First-principles data

formula & space group & system & theory & remark & result \\
\hline
Cu5Ge & R32, No. 155 & neutral copper vacancy (V_Cu) (next to 9 Cu and 3 Ge), 24-atom host supercell & DFT-r2SCAN & - & electronic DOS in a window of about ±0.4 eV centered on the Fermi energy 0.271 states/eV per atom \\
SrRhPF & P4/nmm, No. 129 & antimony atom occupying a phosphorus lattice site (Sb_P), 1-in-8 replacement & r2SCAN+SOC & - & electronic DOS in a window of about ±0.4 eV centered on the Fermi energy 0.398 states/eV per atom \\
TaNb2Si2 & P4/mbm, No. 127 & - & DFT-PBEsol & - & electronic DOS in a window of about ±0.4 eV centered on the Fermi energy 0.554 states/eV per atom; Hill shear modulus 124.6 GPa; Hill Young's modulus E_H 312.8 GPa; C11 378.0 GPa; C12 149.9 GPa; C13 137.6 GPa \\
TiNb2Ga2 & P4/mbm, No. 127 & - & OFR2 & - & electronic DOS in a window of about ±0.4 eV centered on the Fermi energy 0.768 states/eV per atom \\
Nb5Te & C2/m, No. 12 & selenium atom occupying a tellurium lattice site (Se_Te), 1-in-4 replacement & DFT-PBEsol & - & electronic DOS in a window of about ±0.4 eV centered on the Fermi energy 0.805 states/eV per atom \\
Au5Ag6Sn & Immm, No. 71 & - & DFT-PBEsol & - & electronic DOS in a window of about ±0.4 eV centered on the Fermi energy 0.286 states/eV per atom \\
ScCoH3 & Cmcm & neutral H interstitial, 40-atom cell & DFT-PBEsol & - & electronic DOS in a window of about ±0.4 eV centered on the Fermi energy 0.300 states/eV per atom; spin polarisation in the vicinity of the Fermi level 3.02 %; net spin magnetic moment per cell 0.699 μB; largest atomic spin magnetic moment 0.315 μB \\
CrTi2ZrN4 & P4/mmm, No. 123 & neutral nitrogen vacancy (V_N) (next to 4 Ti and 2 Zr), 32-atom host supercell & DFT-r2SCAN & - & electronic DOS in a window of about ±0.4 eV centered on the Fermi energy 0.394 states/eV per atom; spin polarisation in the vicinity of the Fermi level 7.83 %; largest atomic spin magnetic moment 2.744 μB \\
Mg2LaAg & F-43m & K substituting for La, 1 in 8 & DFT-PBEsol & - & electronic DOS in a window of about ±0.4 eV centered on the Fermi energy 0.623 states/eV per atom \\
Bi4As3 & R-3m & Mg substituting for Bi (3-fold site), 1 in 16 & DFT-HSE06 & doubtful & electronic DOS in a window of about ±0.4 eV centered on the Fermi energy 0.421 states/eV per atom \\
Ir2Pd3 & R-3m, No. 166 & - & DFT-r2SCAN & - & electronic DOS in a window of about ±0.4 eV centered on the Fermi energy 1.198 states/eV per atom \\
V4AuSiC2 & P-6m2 & - & DFT-r2SCAN & - & electronic DOS in a window of about ±0.4 eV centered on the Fermi energy 0.674 states/eV per atom \\
Mn7RuN8 & P4/mmm, No. 123 & large pair separation & DFT-PBEsol & not the ground state & electronic DOS in a window of about ±0.4 eV centered on the Fermi energy 0.654 states/eV per atom; spin polarisation in the vicinity of the Fermi level -11.17 %; net spin magnetic moment per cell 40.08 μB; largest atomic spin magnetic moment 2.595 μB; energy of the pair relative to the two isolated defects -0.068 eV \\
TaRhCu4 & F-43m, No. 216 & - & N12 & - & electronic DOS in a window of about ±0.4 eV centered on the Fermi energy 0.372 states/eV per atom \\
La4InCl5 & P-1, No. 2 & - & DFT-PBEsol & - & electronic DOS in a window of about ±0.4 eV centered on the Fermi energy 0.537 states/eV per atom \\
La6As3TeSe2 & P-1 & neutral La vacancy (next to 3 As, 1 Se and 2 Te), 36-atom cell & DFT-PBEsol & - & electronic DOS in a window of about ±0.4 eV centered on the Fermi energy 0.352 states/eV per atom \\
MgRh4Zn2Ge & P4/mmm, No. 123 & gold atom occupying a zinc lattice site (Au_Zn) (site 2 of 2), 1-in-8 replacement & DFT-r2SCAN & - & electronic DOS in a window of about ±0.4 eV centered on the Fermi energy 0.366 states/eV per atom \\
MgLaCuGa & F-43m, No. 216 & lead atom occupying a magnesium lattice site (Pb_Mg), 1-in-8 replacement & DFT (LDA) & - & electronic DOS in a window of about ±0.4 eV centered on the Fermi energy 0.424 states/eV per atom \\
Nb3Te4 & P63/m & Ag substituting for Nb, 1 in 12 & DFT-HSE06 & - & electronic DOS in a window of about ±0.4 eV centered on the Fermi energy 0.276 states/eV per atom \\
Fe2TlS2 & I4/mmm, No. 139 & - & r2SCAN+SOC & - & electronic DOS in a window of about ±0.4 eV centered on the Fermi energy 0.467 states/eV per atom \\
La2Ag3InAl4 & P-4m2 & - & DFT (LDA) & - & electronic DOS in a window of about ±0.4 eV centered on the Fermi energy 0.460 states/eV per atom \\
CrPt6Ga & P4/mmm, No. 123 & - & DFT-r2SCAN & - & electronic DOS in a window of about ±0.4 eV centered on the Fermi energy 0.887 states/eV per atom; spin polarisation in the vicinity of the Fermi level 39.26 %; largest atomic spin magnetic moment 3.226 μB \\
Pb6Se5 & C2/m & - & vdW-DF-cx & - & electronic DOS in a window of about ±0.4 eV centered on the Fermi energy 0.214 states/eV per atom \\
CaIrAl3Ga3 & P4mm, No. 99 & - & LAK & - & electronic DOS in a window of about ±0.4 eV centered on the Fermi energy 0.316 states/eV per atom \\
MnFe8Pt3 & P2/m, No. 10 & lead atom occupying a platinum lattice site (Pb_Pt) (next to 11 Fe and 1 Mn), 1-in-6 replacement & MS0 & not the ground state & electronic DOS in a window of about ±0.4 eV centered on the Fermi energy 0.653 states/eV per atom; spin polarisation in the vicinity of the Fermi level -43.35 %; net spin magnetic moment per cell 53.97 μB; largest atomic spin magnetic moment 3.692 μB \\
BaYB12 & Fm-3m, No. 225 & potassium atom occupying a barium lattice site (K_Ba), 1-in-4 replacement & DFT-PBEsol & - & electronic DOS in a window of about ±0.4 eV centered on the Fermi energy 0.064 states/eV per atom \\
CaScZn4 & F-43m & - & r2SCAN-L & - & electronic DOS in a window of about ±0.4 eV centered on the Fermi energy 0.536 states/eV per atom \\
NpRh2Ge2 & I4/mmm, No. 139 & - & r2SCAN-L & - & electronic DOS in a window of about ±0.4 eV centered on the Fermi energy 0.774 states/eV per atom; spin polarisation in the vicinity of the Fermi level 37.95 %; largest atomic spin magnetic moment 3.913 μB \\
Zr2AuAg & P4mm, No. 99 & neutral zirconium-on-gold antisite defect (Zr_Au), 32-atom host supercell & HISS & - & electronic DOS in a window of about ±0.4 eV centered on the Fermi energy 0.489 states/eV per atom \\
MgYRh & Pnma, No. 62 & zinc atom occupying a magnesium lattice site (Zn_Mg), 1-in-8 replacement & DFT-HSE06 & - & electronic DOS in a window of about ±0.4 eV centered on the Fermi energy 0.428 states/eV per atom \\
Nb14ZnSn & P4/mmm & neutral Nb vacancy (site 1 of 5), 32-atom cell & DFT-PBEsol & - & electronic DOS in a window of about ±0.4 eV centered on the Fermi energy 1.015 states/eV per atom \\
NpS2 & P4/nmm, No. 129 & antimony atom occupying a sulfur lattice site (Sb_S) (5-fold site), Sb doping level: 12.5% & OFR2 & - & electronic DOS in a window of about ±0.4 eV centered on the Fermi energy 1.150 states/eV per atom; spin polarisation in the vicinity of the Fermi level 69.15 %; net spin magnetic moment per cell 11.74 μB; largest atomic spin magnetic moment 3.246 μB \\